Computed values

We ran r²SCAN+rVV10 on the reaction SiH3* → SiH2* + H* (decomposition of an adsorbed fragment; the group's H moves to a surface Al atom that is two bonds from its site, and its Si atom bonds to a surface As atom that is three or more bonds from its site) at two bonded surface atoms (Al-SiH3 and As-H) on otherwise clean AlAs(110) surface (lateral cell size 1.36 nm²) (remark: charges from the smooth valence density) and found that its Bader charge of the reacting Al atom at the transition state is 1.99 e, its Bader charge of the reacting As atom at the transition state is -1.75 e, its Bader charge of the reacting Si atom at the transition state is 1.12 e and its Bader charge of the reacting H atom at the transition state is -0.66 e.